Calculations on Mg_Si–Ti_Si in 4H-SiC (4H polytype, charge -2, on the Si site with 4 C at 1.88 to 1.89 Å, atom: Ti with 4 C at 1.91 to 2.04 Å, part of the defect) with HSE06 ΔSCF on r²SCAN geometries (remark: such values missed their lab check, which had only other elements) yield a core-level Ti 2p binding-energy shift (relative to Ti on Si's site at charge 0) of -1.13 eV.

With HISS, we obtain for a vacancy of Ti in tetragonal SrTiO3 [I4/mcm] (net spin 1 μB at charge -1 and 0 μB at charge -2, in a metastable form at charge -1) (remark: one charge is never the lowest (negative U); depends on the cell's size; may include a distortion of the host itself; such values missed their lab check) a vertical emission energy if radiative (electron capture at charge -1) of 1.25 eV and a vertical photoionization energy (hole release from charge -1) of 2.81 eV.

With r2SCAN meta-GGA, we obtain for an In atom (neighbours O at 2.03, 2.10, 2.10, 2.20 and 2.34 Å; nearest metal Ga at 3.19 Å; 2.36 Å from the defect) at an O vacancy (charge +2; the missing O was bonded to 2 In and 2 Ga; nearest metals Ga at 2.2 Å, Ga at 2.3 Å, In at 2.3 Å, In at 2.4 Å and Ga at 3.6 Å) in amorphous indium gallium oxide with an atomic In:Ga ratio of 3:1 (remark: not checked against measurements; a learned potential made the glass; without the cell's charged background, about 0.2 eV higher per unit of positive charge; with the core hole its sign may differ) an initial-state In 1s binding-energy shift (relative to its element's mean in the defect-free film) of 0.48 eV and an initial-state In 1s binding-energy shift (relative to the same atom without the defect) of 0.52 eV.

With LAK on r²SCAN geometries, we obtain for an O atom (bonded to 3 In and 1 Ga; 2.98 Å from the defect) at an O vacancy holding one H (charge -1; as H on metal; the missing O was bonded to 2 In and 1 Ga; nearest metals In at 1.9 Å, In at 2.1 Å, Ga at 2.4 Å, Ga at 3.3 Å and Ga at 3.4 Å) in amorphous multicomponent oxide with In, Ga and Zn cations in a mole ratio of 3:2:1 (remark: such values missed their lab check; a learned potential made the glass; it may ionize in a larger cell; metals trap two of the electrons, and in HSE06 such forms are almost never as stable as charge +1) a quadrupole coupling C_Q of ¹⁷O of 3.07 MHz.

With rev-vdW-DF2, we obtain for the reaction Ru(dmbd)* → Ru(CH3C(CH)C(CH2)CH3)* + H* on Al/Ru-terminated RuAl(110) (dmbd: 2,3-dimethylbutadiene) (remark: this method puts whole depositions too far uphill) a reaction energy (each species adsorbed separately) of -0.17 eV.

Calculations on one impact of a neutral 35 eV Ar atom on adsorbate-free Ru(0001) (projectile launched perpendicular to the surface, aimed to miss top-layer ruthenium by 0.77 Å and ruthenium 2.0 Å deep by 1.30 Å, 0 K substrate, depths taken from the highest host atom, negative above it) with r²SCAN molecular dynamics (remark: one trajectory, not a mean) yield a kinetic energy of the projectile (at 1 fs) of 35.02 eV, a kinetic energy of the projectile (at 6 fs) of 34.95 eV, a kinetic energy of the projectile (at 11 fs) of 34.74 eV, a kinetic energy of the projectile (at 16 fs) of 33.55 eV, a kinetic energy of the projectile (at 21.4 fs) of 24.01 eV and a kinetic energy of the projectile (at 25.3 fs) of 10.01 eV.

With harmonic transition-state theory on optB88-vdW//rev-vdW-DF2, we obtain for SiHCl3* → SiCl3* + H* on CsCl-type RuSi(110), Ru/Si termination, 6.2 CO per nm² precoverage (periodic surface cell of 0.97 square nanometres) (remark: the same calculation in rev-vdW-DF2 missed its lab check on clean surfaces' barriers; DFT didn't follow the whole path; may be too fast, as any rise to the separated fragments isn't counted) a log10 of the forward rate constant in s⁻¹ (200 °C) of 8.0, a log10 of the forward rate constant in s⁻¹ (300 °C) of 8.6, a log10 of the forward rate constant in s⁻¹ (400 °C) of 9.1 and a log10 of the reaction probability per collision from the gas (300 °C, if the layer doesn't block it) of -2.1.

Calculations on the recoil ejection of Cl from the surface of initially bare cubic TaN(100), then modified (added Cl: 5.2 per nm²) (PKA: outermost Cl with 1 Cl–Ta bond to the surface, direction: outward normal, cell: 0.77 nm², temperature: 0 K) with RPBE on r²SCAN geometries (remark: not checked against measurements) yield a frozen-atom removal energy (to take neutral Cl far away with every atom frozen) of 3.96 eV.

With HISS + one-dimensional multiphonon theory with HSE06 coupling, we obtain for Ti_Al in zinc-blende AlAs (μ_tot(q = +1) = 0 μB, μ_tot(q = 0) = 1 μB) (remark: other routes probably dominate; such values missed their lab check badly, and real capture can be far faster) a direct multiphonon capture cross-section at 300 K (hole capture at charge 0) of 2.9e-19 cm².

Calculations on the reaction SiI3N(CH3)2* → N(CH3)2* + SiI3* on Si-terminated hexagonal MoSi2(10-11) with harmonic transition-state theory on optB88-vdW//rev-vdW-DF2 (remark: the same calculation in rev-vdW-DF2 missed its lab check on barriers) yield a log10 of the forward rate constant in s⁻¹ (200 °C) of -0.4, a log10 of the forward rate constant in s⁻¹ (300 °C) of 1.8, a log10 of the forward rate constant in s⁻¹ (400 °C) of 3.4 and a log10 of the reaction probability per collision from the gas (300 °C) of -8.3.

Calculations on a vacuum-separated Hf0.5Zr0.5O2 (111) slab containing 5 cation planes and constructed from the nonpolar orthorhombic structure (space group Pbcn) (Miller indices w.r.t. a = 4.9, b = 5.7, c = 5.2 Å, alternating Hf/Zr planes, free in-plane lattice, areas normalized to the unrelaxed cut, clean) with r²SCAN+rVV10 (remark: not checked against measurements; the film left that phase as it relaxed, and what it became depends on the search) yield a mean bond length in cation layer 1 (counted from the surface, mean of both faces) of 2.137 Å, a mean bond length in cation layer 2 (counted from the surface, mean of both faces) of 2.125 Å and a mean bond length in cation layer 3 (counted from the surface, mean of both faces) of 2.124 Å.

Calculations on an H atom (neighbours Zn at 1.77 Å (which has 3 O), In at 2.00 Å (5 O); nearest O at 2.85 and 2.88 Å) at an O vacancy holding one H (charge +1; as H on metal; the missing O was bonded to 1 In and 3 Zn; nearest metals Zn at 2.0 Å, In at 2.2 Å, Zn at 2.3 Å, In at 3.0 Å and Zn at 3.1 Å) in amorphous indium zinc oxide with an atomic In:Zn ratio of 1:1 with HSE06 on r²SCAN geometries (remark: such values missed their lab check, which had only other elements; a learned potential made the glass; includes a lasting rearrangement of the glass) yield a quadrupole coupling C_Q of ²H of 0.040 MHz and a field-gradient asymmetry η of 0.45.